When the recoil ejection of I from the surface of Si(100)-(2×1):H surface (one H per dimer atom) after substitution of I for H at 3.4 sites/nm² (momentum imparted along the outward normal to the topmost atom, I, held to the surface by 1 I-Si bond, 1.18 nm² surface cell at 0 K) is calculated with r2SCAN molecular dynamics (remark: not checked against measurements), the outward kinetic energy left to the I once it has escaped (estimated after a recoil of 4.355 eV) is 0.18 eV and the outward kinetic energy left to the I once it has escaped (estimated after a recoil of 4.594 eV) is 0.45 eV.